Calculated properties

| formula | system | theory | remark | result |
|---|---|---|---|---|
| amorphous 5:1:3 indium-gallium-zinc oxide | Zn atom (bonded to 4 O; 3.42 Å from the defect) at interstitial H (charge -1; as H on metal; nearest metals In at 1.8 Å, In at 1.9 Å, Zn at 2.7 Å, Zn at 3.4 Å and In at 3.4 Å) | r2SCAN | such values missed their lab check; a learned potential made the glass; usually not the lowest form at this charge; includes a lasting rearrangement of the glass | ⁶⁷Zn quadrupole coupling constant (C_Q) -18.2 MHz; quadrupolar asymmetry 0.21 |
| a-InZnO (In:Zn = 1:5) | Zn atom (bonded to 4 O; 3.92 Å from the defect) at an O vacancy (charge +2; the missing O was bonded to 1 In and 3 Zn; nearest metals Zn at 2.2 Å, In at 2.3 Å, Zn at 2.3 Å, Zn at 2.5 Å and Zn at 3.3 Å) | HSE06 on r²SCAN geometries | such values missed their lab check; a learned potential made the glass | ⁶⁷Zn quadrupole coupling constant (C_Q) -10.8 MHz |
| amorphous 3:1:1 indium-gallium-zinc oxide | Zn atom (bonded to 4 O at 1.96 to 2.00 Å), defect-free quenched configuration #8 | LAK on r²SCAN geometries | such values missed their lab check; a learned potential made the glass | ⁶⁷Zn quadrupole coupling constant (C_Q) 13.5 MHz |
| amorphous 2:1:3 indium-gallium-zinc oxide | Zn atom (bonded to 4 O at 1.93 to 2.16 Å) (the higher in coupling of 2 such), defect-free quenched configuration #6 | r²SCAN with semicore states | such values missed their lab check; a learned potential made the glass | ⁶⁷Zn quadrupole coupling constant (C_Q) 23.1 MHz |
| a-GaZnO (Ga:Zn = 1:1) | Zn atom (bonded to 4 O at 1.95 to 2.06 Å), defect-free quenched configuration #3 | LAK on r²SCAN geometries | such values missed their lab check; a learned potential made the glass | ⁶⁷Zn quadrupole coupling constant (C_Q) 21.0 MHz |
| a-InZnO (In:Zn = 2:1) | Zn atom (bonded to 4 O; 3.73 Å from the defect) at an O vacancy (charge +2; the missing O was bonded to 2 In and 1 Zn; nearest metals In at 2.1 Å, Zn at 2.4 Å, In at 3.0 Å, Zn at 3.0 Å and In at 3.2 Å) | HSE06 on r²SCAN geometries | such values missed their lab check; a learned potential made the glass; includes a lasting rearrangement of the glass | ⁶⁷Zn quadrupole coupling constant (C_Q) 29.4 MHz |
| a-InZnO (In:Zn = 1:2) | Zn atom (bonded to 4 O; 3.95 Å from the defect) at an O vacancy with one H 2.9 Å away (charge -1; as H on metal; the missing O was bonded to 4 Zn; the metals nearest to the vacant site are Zn at 1.5 Å, Zn at 1.6 Å, Zn at 1.8 Å, Zn at 2.3 Å and Zn at 3.2 Å) | r2SCAN | such values missed their lab check; a learned potential made the glass; it may ionize in a larger cell; metals trap two of the electrons, and in HSE06 such forms are almost never as stable as charge +1 | ⁶⁷Zn quadrupole coupling constant (C_Q) -29.6 MHz; quadrupolar asymmetry 0.86 |
| amorphous In-Ga-Zn oxide (In:Ga:Zn = 5:1:6) | Zn atom (bonded to 4 O at 1.91 to 2.15 Å), defect-free, quenched sample 6 | LAK on r²SCAN geometries | such values missed their lab check; a learned potential made the glass | ⁶⁷Zn quadrupole coupling constant (C_Q) 27.3 MHz |
| a-InZnO (In:Zn = 1:3) | Zn atom (bonded to 4 O at 1.95 to 2.04 Å), defect-free quenched configuration #5 | r²SCAN with semicore states | such values missed their lab check; a learned potential made the glass | ⁶⁷Zn quadrupole coupling constant (C_Q) 17.4 MHz |
| a-GaZnO (Ga:Zn = 2:1) | Zn atom (bonded to 4 O; 3.30 Å from the defect) at an O vacancy with one H 3.4 Å away (charge +1; as H on metal; the missing O was bonded to 2 Ga and 1 Zn; the metals nearest to the vacant site are Ga at 1.7 Å, Ga at 2.0 Å, Zn at 2.1 Å, Ga at 3.3 Å and Zn at 3.4 Å) | LAK on r²SCAN geometries | such values missed their lab check; a learned potential made the glass | ⁶⁷Zn quadrupole coupling constant (C_Q) 15.7 MHz |
| a-InZnO (In:Zn = 5:1) | Zn atom (bonded to 4 O; 3.82 Å from the defect) at interstitial H (charge -1; as H on metal; nearest metals Zn at 1.7 Å, In at 1.9 Å, In at 2.3 Å, In at 3.1 Å and In at 3.4 Å) | LAK on r²SCAN geometries | such values missed their lab check; a learned potential made the glass; usually not the lowest form at this charge | ⁶⁷Zn quadrupole coupling constant (C_Q) 21.2 MHz |
| amorphous 1:3:6 indium-gallium-zinc oxide | Zn atom (bonded to 4 O; 3.60 Å from the defect) at interstitial H (charge -1; as H on metal; nearest metals Zn at 1.6 Å, Zn at 1.9 Å, Zn at 2.7 Å, Ga at 2.9 Å and Zn at 3.3 Å) | LAK on r²SCAN geometries | such values missed their lab check; a learned potential made the glass; usually not the lowest form at this charge; includes a lasting rearrangement of the glass | ⁶⁷Zn quadrupole coupling constant (C_Q) 28.0 MHz |
| amorphous In-Ga-Zn oxide (In:Ga:Zn = 1:2:1) | Zn atom (bonded to 4 O; 3.85 Å from the defect) at an O vacancy holding two H (charge +2; as one H on metal and a hydroxyl; the missing O was bonded to 2 In, 1 Ga and 1 Zn; nearest metals Zn at 2.0 Å, In at 2.2 Å, In at 2.3 Å, Ga at 2.5 Å and In at 3.4 Å) | LAK on r²SCAN geometries | such values missed their lab check; a learned potential made the glass | ⁶⁷Zn quadrupole coupling constant (C_Q) 15.0 MHz |
| amorphous 1:1:4 indium-gallium-zinc oxide | Zn atom (bonded to 4 O at 1.95 to 1.99 Å), defect-free quenched configuration #5 | LAK on r²SCAN geometries | such values missed their lab check; a learned potential made the glass | ⁶⁷Zn quadrupole coupling constant (C_Q) 17.2 MHz |
| a-GaZnO (Ga:Zn = 1:2) | Zn atom (bonded to 4 O at 1.93 to 2.02 Å), defect-free quenched configuration #3 | r²SCAN with semicore states | such values missed their lab check; a learned potential made the glass | ⁶⁷Zn quadrupole coupling constant (C_Q) 26.2 MHz |
| a-GaZnO (Ga:Zn = 5:1) | Zn atom (bonded to 4 O; 3.74 Å from the defect) at interstitial H (charge -1; as a hydroxyl; nearest metals Ga at 2.3 Å, Ga at 2.4 Å, Ga at 2.6 Å, Zn at 2.7 Å and Ga at 3.1 Å) | HSE06 on r²SCAN geometries | such values missed their lab check; a learned potential made the glass; metals trap two of the electrons | ⁶⁷Zn quadrupole coupling constant (C_Q) 35.8 MHz |
| am-InGaZnO$_4$ | Zn atom (bonded to 4 O; 2.47 Å from the defect) at interstitial H (charge -1; as H on metal; nearest metals Zn at 1.6 Å, In at 1.9 Å, Zn at 2.5 Å, Ga at 3.5 Å and Ga at 3.5 Å) | r2SCAN | such values missed their lab check; a learned potential made the glass; usually not the lowest form at this charge | ⁶⁷Zn quadrupole coupling constant (C_Q) 21.7 MHz; quadrupolar asymmetry 0.85 |
| a-GaZnO (Ga:Zn = 1:5) | Zn atom (bonded to 5 O at 2.04 to 2.12 Å), defect-free quenched configuration #5 | LAK on r²SCAN geometries | such values missed their lab check; a learned potential made the glass | ⁶⁷Zn quadrupole coupling constant (C_Q) 12.1 MHz |
| amorphous 3:2:1 indium-gallium-zinc oxide | Zn atom (bonded to 5 O; 3.54 Å from the defect) at an O vacancy holding one H (charge +1; as H on metal; the missing O was bonded to 2 In, 1 Ga and 1 Zn; nearest metals In at 2.0 Å, In at 2.1 Å, Ga at 2.7 Å, Zn at 2.9 Å and Zn at 3.0 Å) | r2SCAN | such values missed their lab check; a learned potential made the glass | ⁶⁷Zn quadrupole coupling constant (C_Q) 7.4 MHz; quadrupolar asymmetry 0.80 |
| amorphous 2:1:2 indium-gallium-zinc oxide | Zn atom (bonded to 4 O; 3.81 Å from the defect) at interstitial H (charge -1; as a hydroxyl; nearest metals Zn at 2.6 Å, In at 2.6 Å, In at 2.9 Å, In at 2.9 Å and In at 3.0 Å) | r2SCAN | such values missed their lab check; a learned potential made the glass; it may ionize in a larger cell; metals trap two of the electrons, and in HSE06 such forms are almost never as stable as charge +1 | ⁶⁷Zn quadrupole coupling constant (C_Q) -23.2 MHz; quadrupolar asymmetry 0.77 |
| amorphous In-Ga-Zn oxide (In:Ga:Zn = 2:3:1) | Zn atom (bonded to 4 O; 3.71 Å from the defect) at an O vacancy with one H 2.0 Å away (charge -1; as H on metal; the missing O was bonded to 1 In and 2 Ga; the metals nearest to the vacant site are In at 1.5 Å, Ga at 2.0 Å, Ga at 2.6 Å, Zn at 3.3 Å and Ga at 3.4 Å) | HSE06 on r²SCAN geometries | such values missed their lab check; a learned potential made the glass; it may ionize in a larger cell; metals trap two of the electrons, and in HSE06 such forms are almost never as stable as charge +1 | ⁶⁷Zn quadrupole coupling constant (C_Q) 19.5 MHz |
| amorphous In-Ga-Zn oxide (In:Ga:Zn = 1:1:2) | Zn atom (bonded to 4 O; 3.87 Å from the defect) at interstitial H (charge +1; as a hydroxyl; nearest metals In at 2.7 Å, In at 2.8 Å, Zn at 2.9 Å, Zn at 2.9 Å and Ga at 3.1 Å) | r2SCAN | such values missed their lab check; a learned potential made the glass | ⁶⁷Zn quadrupole coupling constant (C_Q) 22.2 MHz; quadrupolar asymmetry 0.15 |
| amorphous In-Zn oxide (In:Zn = 1:1) | Zn atom (bonded to 4 O; 3.28 Å from the defect) at an O vacancy holding two H (charge +2; as one H on metal and a hydroxyl; the missing O was bonded to 3 In; nearest metals In at 1.9 Å, In at 2.3 Å, In at 2.7 Å, Zn at 3.3 Å and Zn at 3.4 Å) | LAK on r²SCAN geometries | such values missed their lab check; a learned potential made the glass; includes a lasting rearrangement of the glass | ⁶⁷Zn quadrupole coupling constant (C_Q) 32.3 MHz |